Calculations on the etch step (*Si)2(*SiCl)SiCl + HF(g) → (*Si)2SiClF + *SiHCl (HF breaking the Si-Si dimer bond) on (2×1)-reconstructed Si(100) surface with each dimer atom capped by a single Cl (cell area 1.18 nm²) with HSE06-D3(BJ)//r2SCAN+rVV10 (remark: its k-points omit Γ, so the gap may be too wide) yield a computed thin-slab bandgap (before the etch step, surface states included) of 1.95 eV, a slab valence band maximum (VBM) including surface states, relative to vacuum, before reaction of -6.55 eV, a lowest unoccupied orbital energy of the initial slab on the absolute vacuum scale of -4.60 eV, a computed E_g of the thin slab at the TS, surface states included of 1.98 eV and a computed electronic gap of the thin slab model with surface-bound products, counting surface states of 1.98 eV.

With HSE06-D3(BJ)//r2SCAN+rVV10, we obtain for the etch step (*O)3SiF + HF(g) + NH3(g) → (*O)2SiF2 + *OH + NH3(g) (HF breaking the Si-O back bond, with NH3 as the proton's relay) on α-cristobalite SiO2(101) with 4.9 F per nm² (1.63 nm² cell) a computed thin-slab bandgap (before the etch step, surface states included) of 8.23 eV, a slab valence band maximum (VBM) including surface states, relative to vacuum, before reaction of -10.3 eV, a lowest unoccupied orbital energy of the initial slab on the absolute vacuum scale of -2.07 eV, a computed HOMO–LUMO gap of the thin slab after the step (including surface states, any gaseous product removed) of 8.18 eV, a vacuum-aligned highest occupied level of the product slab, free of gaseous products of -10.2 eV and a lowest unoccupied orbital energy ε_LUMO of the slab relative to E_vac (post-step, any volatile product removed) of -2.02 eV.

Calculations on the etch step (*N)SiF3 + HF(g) + HF(g) → *NH + HF(g) + SiF4(g) (HF breaking the last Si-N back bond, with a second HF as the proton's relay; once the site has reacted with 2 HF) on OH/NH-terminated β-Si3N4(0001) (6.0 OH/nm², 6.0 NH/nm²) (cell area 1.50 nm²) with HSE06-D3(BJ)//r2SCAN+rVV10 (remark: one edge is a state of the slab's back; the surface is metastable, as it has a lower form) yield a computed thin-slab bandgap (before the etch step, surface states included) of 5.02 eV, a slab valence band maximum (VBM) including surface states, relative to vacuum, before reaction of -7.11 eV and a lowest unoccupied orbital energy of the initial slab on the absolute vacuum scale of -2.09 eV.